crystal	space group	case	method	remark	result
MoNbZr	I4mm	-	PBEsol	without LO-TO splitting	highest optical phonon frequency at Γ 236 1/cm
C<sub>5</sub>CrSi<sub>3</sub>Ti	P3m1	(0001) in-plane biaxial strain of +0.5%	r2SCAN	-	net spin moment 0.20 μ_B/atom